Computed values

crystal	space group	functional	result
CaFe5P3	Cmcm	DFT (r2SCAN)	magnetic moment 0.00 μB per atom
Pb2TmSbO6	C2/c	DFT (r2SCAN)	elastic constant (C46) 11.0 GPa
CuMn4AlSe8	F-43m	hybrid DFT (HSE06)	calculated band gap 0.00 eV
HgZnS2	Pmn21	DFT (r2SCAN)	mean Bader basin volume (Hg) 24.1 Å³; mean Bader basin volume (Zn) 13.6 Å³; mean Bader basin volume (S) 26.2 Å³
ZnMoF6	C2/m	hybrid DFT (HSE06)	calculated band gap 2.22 eV
RbLaPtO3	C2/m	DFT (r2SCAN)	cohesive energy with spin-orbit coupling 5.18 eV/atom
La4Ga2N	C2/m	DFT (r2SCAN)	elastic constant (C46) 2.2 GPa
Li10N3At	P-6m2	DFT (r2SCAN)	mean Bader basin volume (Li) 3.7 Å³; mean Bader basin volume (N) 33.2 Å³; mean Bader basin volume (At) 53.2 Å³